Crystal; Symmetry; Case; Functional; Remark; Result
In-O bond-breaking step in the wet etch of In(OH)2(H2O)-OSi(OH)3 (cluster model of In silicate) by aqueous H2O2 (O-O bond retained); -; microsolvated by 3 extra waters, 1 mol/L etchant, metal binds the entering ligand first; ωB97M-V/SMD//B3LYP-D4; "this method missed its lab check; includes the metal's uptake of water; the metal may hold too few waters; forms with a further bridge, which can be much lower, were left out"; "ΔE_el(separated reactants → reactant complex) -107.5 kJ/mol; electronic energy of TS1 (In–O bond formation) relative to the isolated reactants -88.6 kJ/mol; electronic energy of intermediate I1 (bond retained, non-aqua ligand newly attached to the metal) measured from the separated-reactant limit -95.0 kJ/mol; second-step (2 H transfers) transition-state electronic energy relative to the reactants at infinite separation -63.3 kJ/mol; E_el(INT2) − E_el(separated reactants) with the bond intact and a new non-H2O ligand on the metal -106.0 kJ/mol; electronic energy change from the separate reactants to transition state 3 (2 hydrogen transfers) -54.4 kJ/mol"
gas-phase oxidative addition of CH4 to Ru(C6H6) to form RuH(C6H6)(CH3); -; -; ωB97X-D3(BJ) (ωB97X-V for some structures); -; "entropy of reaction at 298 K and 1 bar -131.4 J/(mol K); ΔZPE of reaction 1.9 kJ/mol"
amorphous Si3N4 with 4.3 NH2 and 4.3 NH per nm²; -; "C atom (in C11H20O2; bonded to 4 C; C-C 1.52 to 1.54 Å) of reacted 2,2,6,6-tetramethyl-3,5-heptanedione (enol) (inserted into a surface Si-N bond), coverage 0.43 per nm²"; r2SCAN ΔSCF on r2SCAN+rVV10 geometries; "its lab check passed, but had no case like this; one small patch, and a learned potential made the glass; the surface is metastable, as it has a lower form; other products may be lower"; C 1s binding energy (referenced to the vacuum level of the adsorbate-free surface, calibrated to one measured line) 289.71 eV
amorphous Ga-Zn-O with Ga:Zn = 1:2; -; "Zn atom (bonded to 4 O; 2.80 Å from the defect) at interstitial H (charge +1; as a hydroxyl; nearest metals Zn at 2.5 Å, Zn at 2.5 Å, Zn at 2.5 Å, Zn at 2.8 Å and Zn at 2.8 Å)"; LAK on r2SCAN geometries; "such values missed their lab check; a learned potential made the glass"; ⁶⁷Zn NMR quadrupolar coupling parameter C_Q -16.2 MHz
alpha-Al2O3; -; Zn–H complex (Zn_Al–H_i), charge -1, spin 1/2, about C3 symmetry, nucleus: Zn with 1 H at 1.77 Å and 6 O at 1.99 to 2.15 Å, part of the defect, 1.77 Å from the atom with the most spin; HSE06; this charge is never the stable one; "⁶⁷Zn quadrupolar coupling constant C_Q 3.07 MHz; electric field gradient asymmetry parameter 0.00; net spin within the atom's Voronoi cell 0.027 electrons; integrated s spin density inside the atomic PAW sphere -0.002 electrons; atomic p spin population ρ_p (PAW sphere) 0.011 electrons; d contribution to the site's PAW-sphere spin magnetisation 0.029 electrons"
Mo; Im-3m; ordered alloy with Re on 1 of 16 Mo sites, neutral Mo15Re cell of symmetry Pm-3m, in tension along [100], other stresses relaxed; r2SCAN; -; "ε_trans along [010] at ε_axial = +13.8% -3.8 %; ε_trans along [010] at ε_axial = +15% -4.4 %"
w-AlN; -; Be–vacancy complex (Be_Al–V_N), charge state -1, Cs symmetry; PBEsol at r2SCAN's lattice; -; mean Be–N distance (defect Be to 3 N neighbours) 1.715 angstrom
reaction TiF4* + H* → TiF3* + HF* on the Si/Ti-terminated Ti5Si3(0001) surface; -; -; harmonic transition-state theory on rev-vdW-DF2; "this method missed its lab check on barriers; the program warned about an electronic state"; "lg(k_f/s⁻¹) at 200 °C, site-normalised, unit coverages -16.5; lg(k_f/s⁻¹) at 300 °C, site-normalised, unit coverages -11.3; lg(k_f/s⁻¹) at 400 °C, site-normalised, unit coverages -7.7; log10 of the reverse rate constant in s⁻¹ at 300 °C, per site at unit coverages 7.0"
gaseous BBr3(OMe2); -; name: tribromo(dimethyl ether)boron; binary-encounter-Bethe (BEB) theory on G0W0 levels//ωB97X-D3(BJ); not checked against measurements; "total electron ionization cross section at 70 eV 22.8 Å²; total electron ionization cross section at 100 eV 21.6 Å²; total electron ionization cross section at 200 eV 16.5 Å²; total electron ionization cross section at 500 eV 9.44 Å²; total electron ionization cross section at 1000 eV 5.65 Å²"
Cl elimination from adsorbed SiH2Cl2 to adsorbed SiH2Cl on Si-terminated NiSi2(111) already carrying 8.7 Cl/nm²; -; 1.15 nm² surface supercell; harmonic transition-state theory on r2SCAN+rVV10//rev-vdW-DF2; "the same calculation in rev-vdW-DF2 missed its lab check on clean surfaces' barriers; the surface itself rearranges; the layer rearranges into a higher form than its reference, and a lower one may exist; the barrier may be too high, as the path starts above the reactants' lowest state"; log10 of the reverse rate constant in s⁻¹ at 300 °C, per site at unit coverages -0.6
short-circuited Ni(001)/PbZr0.5Ti0.5O3(001)/Ni(001) capacitor with a tetragonal P4mm film; -; 16 cation planes thick, ending in (Zr,Ti)O2 below and PbO above, ordered alloy, fcc Ni strained to fit the film, single domain, polarized toward the top interface; PBEsol with a finer k-mesh on r2SCAN+rVV10 geometries; the same calculation in HSE06 missed its lab check; "electron barrier Φ_e at the interface with negative bound polarization charge 1.29 eV; electron injection barrier at the electrode to which the polarization points 0.89 eV; hole barrier height for polarization directed away from the interface 1.11 eV; hole Schottky barrier height with polarization pointing toward the interface 1.51 eV"
the aqueous oxidation of the Si-Ge bond of SiH3-GeH3 (a cluster model of SiGe) by ClO⁻; -; 3 further explicit waters, etchant at 1 mol/L, one-step oxidation; ωB97M-V/C-PCM//B3LYP-D4; "this method missed its lab check; only the oxidant's O transfer was searched, and its Cl transfer may be much faster; ωB97M-V's barriers for Ge and SiGe are far above those from measured etch rates"; "Gibbs free energy of activation ΔG‡ at 25 °C for the greatest climb from the reactants or any previously reached minimum 58.8 kJ/mol; log10 of the Eyring rate constant per bond (s⁻¹) at 25 °C and 1 M etchant 2.5"